compound, space group, system, method, remark, result
Rh, No. 225, glide on (111) with slip vector 1/6[112̄], PBEsol on r2SCAN geometries, not checked against measurements, "unstable stacking fault energy γ_usf with relaxation only normal to the slip plane 526 mJ/m²; generalized stacking fault energy (GSFE) at the end of the slip path, relaxed only normal to the fault plane 223 mJ/m²"
BeTe, No. 216, "glide on (111) with slip vector 1/2[11̄0], in the shuffle set", LDA on r2SCAN geometries, not checked against measurements, unstable stacking fault energy γ_usf with in-plane relaxation also allowed 1045 mJ/m²
NiSi, No. 62, "glide by [010] on the (001) slip plane, between atomic planes 0.93 Å apart, axes b < a < c", LDA on r2SCAN geometries, not checked against measurements, unstable stacking fault energy γ_usf with in-plane relaxation also allowed 1493 mJ/m²
InP, No. 216, "glide on (111) with slip vector 1/2[11̄0], in the glide set", HSE06 on r2SCAN geometries, not checked against measurements; the cell has little or no gap, unstable stacking fault energy γ_usf with relaxation only normal to the slip plane 3344 mJ/m²